Task: estimate the r²SCAN result for a Se-for-P substitution (site 2 of 2) in La4P3F in Cmmm (1 in 12) (remark: doubtful: the cells may differ in a second way, such as a distortion that only some of them made, so their differences needn't come from the stated change).
Answer: a 8.426 Å, b 11.79 Å, c lattice constant 4.238 Å, ⟨dNN⟩ (dopant site, 6-fold coordination) 3.036 Å and relative change in mean atomic volume 1.823 %

Q: What does HSE06 give for BaZrSn2O7 in C2?
A: The a is 7.603 Å, the b is 9.180 Å, the c lattice constant is 5.222 Å, the density ρ is 5.331 g cm⁻³, the average nearest-neighbour interatomic distance is 2.006 Å and the mean separation ⟨d⟩ between zirconium and its 6 closest neighbors is 2.109 Å.

Q: What does r²SCAN give for a Ta-for-vanadium substitution (10-fold site) in VNi in Pnma (1 in 16)?
A: The a is 9.599 Å, the b is 3.963 Å, the c lattice constant is 5.011 Å, the ⟨dNN⟩ (dopant site, 10-fold coordination) is 2.566 Å and the relative change in mean atomic volume is 1.388 %.

Task: estimate the r²SCAN result for In substituting for V in scheelite-type YVO4 in I41/a (1 in 4).
Answer: a 5.147 Å, c lattice constant 11.22 Å, ⟨dNN⟩ (dopant site, 4-fold coordination) 2.059 Å and relative change in mean atomic volume 4.660 %

Task: estimate the r²SCAN result for Hf12Ta8Ga11Ge in Amm2.
Answer: a 10.86 Å, b 13.64 Å and c lattice constant 7.880 Å

Q: What does HSE06 give for CsLiCdO2 in P-1?
A: The a is 3.678 Å, the b is 6.052 Å, the c lattice constant is 8.430 Å, the density ρ is 5.391 g cm⁻³, the average nearest-neighbour interatomic distance is 2.256 Å and the shortest nearest-neighbor distance is 1.974 Å.

Task: estimate the r²SCAN result for P substituting for C in Ta2CN in P-6m2 (1 in 8).
Answer: a 3.013 Å, c lattice constant 11.61 Å, ⟨dNN⟩ (dopant site, 6-fold coordination) 2.376 Å and relative change in mean atomic volume 2.602 %

Task: estimate the r²SCAN result for a Zr-for-Ti substitution (next to 9 Pd and 5 Ti) in Ti3Pd5 in P4/mmm (1 in 12).
Answer: a 3.293 Å, c lattice constant 11.47 Å, ⟨dNN⟩ (dopant site, 14-fold coordination) 2.969 Å and relative change in mean atomic volume 1.231 %